Task: estimate the r2SCAN meta-GGA result for ordered W₀.₃₇₅Mo₀.₆₂₅ in No. 115 (using the Ta₃Mo₅ cell parameters).
Answer: electron-phonon resistivity at 300 K 8.0 micro-ohm cm

Task: estimate the DFT (PBEsol) result for NiCuTe in No. 129.
Answer: electron-phonon resistivity at 300 K 24.4 micro-ohm cm

Task: estimate the r2SCAN meta-GGA result for Ti₂LiSb₃ in No. 115.
Answer: electron-phonon resistivity at 300 K 92.6 micro-ohm cm

Q: What does r2SCAN meta-GGA give for ZrRuAuZn in No. 47?
A: The electron-phonon resistivity at 300 K is 22.8 micro-ohm cm.

Task: estimate the DFT (PBEsol) result for LuSi (lutetium monosilicide) in No. 63.
Answer: electron-phonon resistivity at 300 K 18.6 micro-ohm cm
When LuSi (Cmcm) is measured, the resistivity is 77 μΩ cm (298 K).

Task: estimate the DFT (PBEsol) result for Sc₃S₄ in No. 139 (biaxial ε∥ = -1.6%, (100) plane).
Answer: electron-phonon resistivity at 300 K 20.1 micro-ohm cm

Q: What does DFT (PBEsol) give for HfPd3 in Pm-3m?
A: The electron-phonon resistivity at 300 K is 13.0 micro-ohm cm.

Q: What does DFT (PBEsol) give for MoGaSb in I4mm (remark: doubtful)?
A: The electron-phonon resistivity at 300 K is 40.6 micro-ohm cm.

Q: What does r2SCAN meta-GGA give for Y₂InSn in No. 38?
A: The electron-phonon resistivity at 300 K is 36.3 micro-ohm cm.

Task: estimate the DFT (PBEsol) result for HfV₅W₂ in No. 139.
Answer: electron-phonon resistivity at 300 K 22.8 micro-ohm cm

Q: What does DFT (PBEsol) give for SrRu2GeP in I4mm?
A: The electron-phonon resistivity at 300 K is 20.0 micro-ohm cm.

Q: What does r2SCAN meta-GGA give for ordered Ta₁.₅Nb₁.₅Ir in No. 155?
A: The electron-phonon resistivity at 300 K is 22.2 micro-ohm cm.